formula & case & functional & remark & result \\
\hline
Ne–Sr pair (neutral atoms, isolated) & energies in the center-of-mass system, classical scattering by the repulsive branch of the lowest state identified & scalar-relativistic ωB97M-V & not checked against measurements & momentum-transfer cross section (at 100 eV) 3.15 Å²; momentum-transfer cross section (at 300 eV) 1.79 Å²; momentum-transfer cross section (at 1000 eV) 0.885 Å²; momentum-transfer cross section (at 3000 eV) 0.397 Å² \\
tetragonal ZrO$_2$ & Pb atom occupying a Zr lattice site & r²SCAN & this charge state isn't settled & distance from the Pb atom to its nearest neighbour, O (charge +2) 2.10 Å; displacement of the Pb atom from the lattice site (charge +2) 0.05 Å \\
polar Pca2₁ phase of Hf$_{0.5}$Zr$_{0.5}$O$_2$ with 3.12 cat.% Mg and compensating vacancies on 1.56% of O sites & in-plane lattice fixed to the polar phase's (111) plane at +3% biaxial strain, most stable orientation of this phase, one Zr$_{16}$Hf$_{15}$MgO$_{63}$ special quasirandom structure & LDA & not checked against measurements & theoretical band gap (counting any defect levels) 3.69 eV \\
otherwise H-terminated Ge(001)-2×1 with +1.5% in-plane strain & reaction Cl* + H* → HCl(g) (recombinative desorption) at the two atoms of one dimer (Ge-Cl and Ge-H), surface cell area 2.64 nm² & r2SCAN+rVV10 & not checked against measurements & reaction energy (to the separated products) 2.12 eV \\
low-density a-InGaZnO$_4$ model with ρ = 5.53 g·cm⁻³ & Ga atom (bonded to 4 O; to 5 O without the defect; 2.22 Å from the defect) at an O vacancy (charge 0; the missing O was bonded to 3 In and 1 Ga; nearest metals In at 2.2 Å, Ga at 2.2 Å, In at 2.4 Å, In at 2.8 Å and In at 3.0 Å) & LAK on r2SCAN geometries & such values missed their lab check; a learned potential made the glass & quadrupole coupling C_Q of ⁷¹Ga 12.5 MHz \\
amorphous In-Zn-O with In:Zn = 1:1 & In atom (bonded to 5 O; to 6 O without the defect; 2.33 Å from the defect) at an O vacancy (charge +2; the missing O was bonded to 2 In and 1 Zn; nearest metals In at 2.1 Å, Zn at 2.2 Å, In at 2.3 Å, Zn at 2.9 Å and In at 2.9 Å) & r²SCAN & such values missed their lab check, which had only other elements; a learned potential made the glass & quadrupole coupling C_Q of ¹¹⁵In 218 MHz; field-gradient asymmetry η 0.74 \\
amorphous phase of In-Ga-Zn-O with 2:1:1 cation stoichiometry & O atom (neighbours In at 2.06 Å (which has 5 O), In at 2.13 Å (6 O), In at 2.15 Å (5 O); 2.97 Å from the defect) at an O vacancy (charge +2; the missing O was bonded to 1 In and 2 Ga; nearest metals In at 2.1 Å, Ga at 2.6 Å, Ga at 2.7 Å, Zn at 3.2 Å and In at 3.3 Å), 1 eV broadening applied, energy calibrant: measured ZnO peak & r2SCAN with a full core hole & such values missed their lab check; a learned potential made the glass & onset of the O K-edge absorption (where the cross-section reaches 0.25 Mb) 531.10 eV; centroid of the O K-edge absorption (over 528 to 548 eV) 538.15 eV; peak energy of the O K-edge absorption (1st of 3 peaks) 533.1 eV; peak energy of the O K-edge absorption (2nd of 3 peaks) 537.8 eV; peak energy of the O K-edge absorption (3rd of 3 peaks) 543.8 eV \\
surface reaction CH$_3$CO_ads → CH$_3$_ads + CO_ads over Rh(211) & - & rev-vdW-DF2 & - & C-C distance in the transition state (breaking bond) 1.83 Å; magnitude of the transition state's imaginary frequency (rigid slab) 420 cm-1; net Bader charge on the adsorbate in the transition state -0.24 e; zero-point correction to the forward barrier -0.08 eV \\
amorphous In-Zn-O with In:Zn = 1:2 & O atom (bonded to 4 In; 3.40 Å from the defect) at interstitial H (charge +1; as a hydroxyl; nearest metals Zn at 2.5 Å, Zn at 2.5 Å, In at 2.7 Å, In at 2.9 Å and Zn at 3.1 Å) & HSE06 on r2SCAN geometries & such values missed their lab check; a learned potential made the glass; includes a lasting rearrangement of the glass; the sign means little, as η is near 1 & quadrupole coupling C_Q of ¹⁷O -2.12 MHz \\
gaseous TaCl⁺ & quartet, cation of: tantalum monochloride & ωB97X-D3(BJ) & - & zero-point energy 0.029 eV; harmonic wavenumber 470 cm-1 \\
single Pt atom on freestanding monolayer 1H-MoTe$_2$ with an O_Te substitutional defect in the upper face & - & rev-vdW-DF2 on r2SCAN+rVV10 geometries & not checked against measurements & barrier to pass through the sheet from its deepest site 0.98 eV \\
polar orthorhombic (Pca21) ZrO2 with Al on 3.12% of the cation sites, Y on 3.12% of the cation sites and compensating vacancies on 1.56% of the O sites & stress-free, one quasi-random Zr30AlYO63 cell, lowest unconstrained path found for polarization reversal in 32 formula units & LDA & not checked against measurements & switching barrier 11.9 meV per formula unit \\
c-Si & interstitial Os atom, charge -1, spin 1/2, about D2d symmetry, nucleus: Os with 10 Si at 2.46 to 2.71 Å, part of the defect and with the most spin & HSE06 & transition-metal guests' couplings missed their lab check; the orbital term is left out, and may be large; the isotropic part lacks core polarization; in a test radical the isotropic part was over 25% off the all-electron value & axial ¹⁸⁹Os hyperfine coupling b (A∥ = a + 2b) -29.3 MHz \\
cubic diamond (C) & interstitial Na atom & DD-RSH-CAM & the carriers may be the host's own; a lower state may be missing; this method missed its lab check on levels & zero phonon line (hole capture at charge 0) 4.09 eV; relaxation energy (hole capture at charge 0) 1.29 eV; mean phonon energy (hole capture at charge 0) 59 meV; lower bound on the Huang Rhys factor (hole capture at charge 0) 21.7; classical barrier to nonradiative capture (hole capture at charge 0) 1.53 eV; emission peak if radiative (hole capture at charge 0) 2.81 eV \\
C5H4C2H5 adsorbate layer on the iridium (111) surface & 1.03 nm² surface supercell & optB88-vdW//rev-vdW-DF2 & not checked against measurements; a forced packing, past saturation & mean formation energy per adsorbate (3.9 per nm², against CH4(g) and H2(g)) 5.99 eV \\
OH-terminated α-Al$_2$O$_3$(0001) with 15.3 bridging OH nm⁻² & band of the antisymmetric Mo-F stretch of F bonded to Mo (the lower in wavenumber of 2 such; 2 modes per cell) at the reacting site after the step O-MoF5* + H2O → O-MoF4(OH)* + HF (earlier: MoF6 binds at O-H and loses F as HF), 1.4 nm² supercell & PBEsol & not checked against measurements; the product may have lower forms; less sure, as it couples to atoms that were held & infrared intensity (per cell, field normal to the surface) 34 km/mol \\